Computed values

DFT (PBE) run on orthorhombic mercuric sulfate (space group Pmn2₁, #31) finished: formation energy = -1.0 eV atom⁻¹ [measured: formation enthalpy = -165.1 kcal/mol]
B3LYP run on orthorhombic potassium trihydrogen selenite (space group Pbcn, #60) finished: formation energy = -1.0 eV atom⁻¹ [measured: formation enthalpy = -1329.1 kJ/mol (polycrystal, 298.15 K, solution calorimetry)]
vdW-DF2 run on B11 ZrAg (space group P4/nmm) finished: formation energy = -0.1 eV atom⁻¹
vdW-DF3-opt2 run on orthorhombic CaAl₂Si₂O₇(OH)₂·H₂O (space group Cmcm, #63) finished: formation energy = -2.5 eV atom⁻¹ [measured: formation enthalpy = -4859 kJ/mol for CaAl2Si2O7(OH)2(H2O) (lawsonite, 298 K)]